First-principles data

formula  space group  method  result
monoclinic Sr-Zn-Bi compound Sr₃Zn₂Bi₄  C2/m  r2SCAN+rVV10  average Bader volume per Sr atom 21.5 Å³; average Bader volume per Zn atom 20.2 Å³; average Bader volume per Bi atom 44.2 Å³
C15H21BrO2  P21  r2SCAN  r2SCAN gap without SOC 4.23 eV
hexagonal AcTeF  P6₃/mmc  r2SCAN+rVV10 shifted to the HSE06 gap  n_o(589 nm) 2.62; refractive index along the c axis at 589 nm 2.75
monoclinic tantalum manganese phosphide TaMnP  P2₁/m  r2SCAN  μ_0M 0.18 T; spin polarisation P(E_F) 15 %
monoclinic zirconium carbide Zr₄C₃  C2/m  r2SCAN  imaginary part of the interband dielectric function at 0.5 eV 35; imaginary part of the interband dielectric function at 0.75 eV 26; imaginary part of the interband dielectric function at 1 eV 22; imaginary part of the interband dielectric function at 1.25 eV 17; imaginary part of the interband dielectric function at 1.5 eV 14; imaginary part of the interband dielectric function at 2 eV 14
monoclinic Fe-Ir compound FeIr₅  P2/m  r2SCAN  free-carrier plasma frequency 5.56 eV; rms band velocity at the Fermi level 4.68 ×10⁵ m/s; interconnect figure of merit ρλ 8.33 ×10⁻¹⁶ Ω m²; min. plasma freq. 3.90 eV; maximum Drude plasma frequency 7.20 eV; ρ_0λ along the best axis 5.59 ×10⁻¹⁶ Ω m²
rhombohedral rubidium thallium iron chloride Rb₂TlFeCl₆  R3̄m  r2SCAN+U+rVV10 shifted to the HSE06 gap  n_o(589 nm) 2.23; refractive index along the c axis at 589 nm 2.38
tetragonal Ca₂Pt₄GeSb₃  P4̄m2  r2SCAN  nearest-neighbour bond length d(Pt–Sb) 2.59 angstrom; nearest-neighbour bond length d(Pt–Ge) 2.60 angstrom; nearest-neighbour bond length d(Ca–Sb) 3.42 angstrom